Calculated properties

crystal & system & method & remark & ZPE correction to the forward barrier (H) [eV] & ΔZPE of the forward barrier for D [eV] & ZPVE correction to the reverse reaction barrier with H [eV] & zero-point energy correction to the reverse barrier for deuterium [eV] & ΔE_ZPE (reaction, H) [eV] & change in reaction energy due to zero-point energy, deuterated [eV] \\
\hline
Si dangling bond back-bonded to three O atoms near the SiO₂/Si(110) interface & 4.3 Å into the amorphous SiO2 from interface 2, total charge 0, reaction: Si• + H2 → Si-H + H & r2SCAN meta-GGA & one path at one site in one model; the reactants have a lower arrangement; the products have a lower arrangement; only H's modes are counted; the same calculation in HSE06 missed its lab check & -0.136 & -0.096 & -0.065 & -0.046 & -0.071 & -0.050 \\